Computed values

r²SCAN+rVV10 run on manganese nickel oxide Mn₂NiO₃ in P-3m1, neutral manganese-on-nickel antisite defect, 48-atom cell, chemical potentials of the pure elements (remark: doubtful: it includes the strain energy of another functional's geometry) finished: defect formation energy = -1.52 eV
MACE-MPA-0 (machine-learned potential) run on ordered Si₀.₅Ge₀.₅ in Imm2, sulfur on the germanium site, 1 in every 16 substituted finished: ΔE_sub = 0.34 eV
MACE-MPA-0 (machine-learned potential) run on Hf₂NbCN₂ in P3m1, neutral niobium vacancy defect, 24-atom cell, chemical potentials of the pure elements finished: defect formation energy = 2.81 eV
DFT-PBEsol run on GeTe, Ga substituting for Ge in a sheet, 25% Ga (remark: doubtful) finished: vacuum work function = 4.29 eV